polar Pca2₁ phase of ZrO$_2$ with 12.5 cat.% Ce, in-plane cell vectors of the polar phase's (001) plane scaled by 0% biaxial strain, own orientation of lowest energy, one special quasi-random Zr$_{28}$Ce$_4$O$_{64}$ cell by r2SCAN+rVV10 -> V/N$_{cation}$ 34.87 Å³, mean biaxial stress (tension positive) 0.0 GPa
Hf$_{0.5}$Zr$_{0.5}$O$_2$:Sc (Pca2₁, 12.5% cation-site substitution, 3.12% of O sites vacant for charge balance), (001)-oriented film at +2% epitaxial strain, biaxial, one Hf$_{14}$Zr$_{14}$Sc$_4$O$_{62}$ special quasirandom structure, uniform switching through the t-phase by r2SCAN+rVV10 (remark: the tetragonal structure is distorted) -> volume per cation at the transition state 34.44 Å³, computed band gap (at the transition state) 4.3 eV
HfO$_2$:Y (Pca2₁, 12.5% cation-site substitution, 3.12% of O sites vacant for charge balance), in-plane cell vectors of the polar phase's (001) plane scaled by -2% biaxial strain, own orientation of lowest energy, one special quasi-random Hf$_{28}$Y$_4$O$_{62}$ cell by r2SCAN+rVV10 -> V/N$_{cation}$ 33.63 Å³, mean biaxial stress (tension positive) -2.6 GPa
polar orthorhombic HfO$_2$ (space group Pca2_1) with 6.25% of the cations replaced by Mg and 12.5% by Ta, no applied stress, one quasirandom Hf$_{26}$Ta$_4$Mg$_2$O$_{64}$ supercell, single-domain homogeneous reversal by way of the T phase (P4_2/nmc) by r2SCAN+rVV10 (remark: the tetragonal structure is distorted) -> volume per cation at the transition state 33.03 Å³, computed band gap (at the transition state) 4.1 eV
polar orthorhombic HfO$_2$ (space group Pca2_1) with 6.25% of the cations replaced by Y and 6.25% by V, zero stress, one Hf$_{28}$Y$_2$V$_2$O$_{64}$ SQS supercell, coherent switching, oxygen moving across the cation planes, Pbcm pathway by r2SCAN+rVV10 -> volume per cation at the transition state 32.36 Å³, computed band gap (at the transition state) 2.0 eV
polar orthorhombic Hf$_{0.5}$Zr$_{0.5}$O$_2$ (space group Pca2_1) with 6.25% of the cations replaced by Y and 6.25% by Ta, (001) thin film, in-plane biaxial strain +2%, one Hf$_{14}$Zr$_{14}$Y$_2$Ta$_2$O$_{64}$ quasirandom supercell, homogeneous ferroelectric switching along the Pbcm path in which O²⁻ penetrates the cation planes by r2SCAN+rVV10 -> volume per cation at the transition state 33.45 Å³, computed band gap (at the transition state) 3.9 eV
HfO$_2$:La (Pca2₁, 6.25% cation-site substitution, 1.56% of O sites vacant for charge balance), (001) thin film, in-plane biaxial strain +2%, one Hf$_{30}$La$_2$O$_{63}$ quasirandom supercell, homogeneous ferroelectric switching along the Pbcm path in which O²⁻ penetrates the cation planes by r2SCAN+rVV10 -> volume per cation at the transition state 33.77 Å³, computed band gap (at the transition state) 3.7 eV